Calculated properties

* monostrontium ruthenate (SrRuO3) (C2/m, No. 12), (31-2)-oriented surface, top layer SrRuO3, then SrRuO3, from the bulk band edges: r2SCAN meta-GGA electron affinity χ 2.93 eV